Task: estimate the r2SCAN result for CaLa$_3$In$_4$ (P4/mmm, no. 123).
Answer: L* (CIELAB colour) 82, a* value -1, CIELAB b* (+ yellow, − blue) 3 and chroma (C*$_{ab}$) 4

Task: estimate the r2SCAN result for HfZr2N (Immm).
Answer: Hf 5d orbital occupancy per atom 2.7, normalized first moment of the occupied Hf 5d projected density of states about E$_F$ -2.02 eV, Zr 4d orbital occupancy per atom 2.9, normalized first moment of the occupied Zr 4d projected density of states about E$_F$ -1.77 eV, N 2p orbital occupancy per atom 4.1 and normalized first moment of the occupied N 2p projected density of states about E$_F$ -5.11 eV

Task: estimate the r2SCAN+U result for Ba$_3$NiRu$_2$O$_9$ (P$\bar{3}$m1, no. 164).
Answer: mean atoms-in-molecules (AIM) charge on Ba 1.60 e, mean atoms-in-molecules (AIM) charge on Ni 1.41 e, mean atoms-in-molecules (AIM) charge on Ru 2.06 e and mean atoms-in-molecules (AIM) charge on O -1.15 e

Q: What does r2SCAN give for Sc$_2$Mg$_2$AuHgZn$_2$ (P$\bar{4}$m2, no. 115)?
A: The average Bader volume of Sc is 11.7 Å^3, the average Bader volume of Mg is 6.1 Å^3, the average Bader volume of Au is 32.6 Å^3, the average Bader volume of Hg is 32.5 Å^3 and the average Bader volume of Zn is 23.3 Å^3.

Task: estimate the r2SCAN+U result for SrW4O12 (Im-3m).
Answer: bulk modulus B 244 GPa

Task: estimate the r2SCAN result for RhVO$_4$ (Cmcm, no. 63).
Answer: bulk modulus B$_0$ 107 GPa

Task: estimate the r2SCAN+U result for AgCrMo$_2$O$_8$ (P$\bar{3}$m1, no. 164).
Answer: Ag 4d orbital occupancy per atom 9.9, VBM-referenced center of mass of the occupied Ag 4d partial DOS -1.19 eV, Cr 3d orbital occupancy per atom 4.0, VBM-referenced center of mass of the occupied Cr 3d partial DOS -2.51 eV, Mo 4d orbital occupancy per atom 3.4 and VBM-referenced center of mass of the occupied Mo 4d partial DOS -4.71 eV

Task: estimate the r2SCAN+U result for CaLaFeSnO6 (Pc).
Answer: mean atoms-in-molecules (AIM) charge on Ca 1.61 e, mean atoms-in-molecules (AIM) charge on La 2.16 e, mean atoms-in-molecules (AIM) charge on Fe 1.94 e, mean atoms-in-molecules (AIM) charge on Sn 2.53 e and mean atoms-in-molecules (AIM) charge on O -1.37 e

Task: estimate the r2SCAN+rVV10 result for KTlAl$_2$Cl$_8$ (R$\bar{3}$, no. 148).
Answer: main component V$_{zz}$ of the EFG tensor at K 0.122 ×10²¹ V/m², asymmetry parameter of the electric field gradient at K 0.00, absolute value of the nuclear quadrupole coupling constant of potassium 0.178 MHz, highest ν$_{NQR}$(K) 0.089 MHz, main component V$_{zz}$ of the EFG tensor at Tl -6.37 ×10²¹ V/m² and asymmetry parameter of the electric field gradient at Tl 0.00

Task: estimate the r2SCAN result for YAg$_4$Zn$_2$ (I4/mmm, no. 139) (remark: metallic, and in good metals electrons carry most of the heat).
Answer: K/G 4.35, P-wave velocity V$_P$ 3.82 km s⁻¹, transverse elastic wave velocity v$_t$ 1.60 km s⁻¹, Debye velocity 1.81 km s⁻¹, Θ$_D$ 206 K and κ$_{min}$ 0.57 W/(m K)

Task: estimate the r2SCAN result for Mg$_2$NiIr (P4/mmm, no. 123).
Answer: average Bader volume of Mg 5.0 Å^3, average Bader volume of Ni 19.1 Å^3 and average Bader volume of Ir 28.0 Å^3

Task: estimate the HSE06 result for C$_7$H$_{10}$CoN$_2$O$_{11}$ (P$\bar{1}$, no. 2).
Answer: calculated E$_{gap}$ 2.48 eV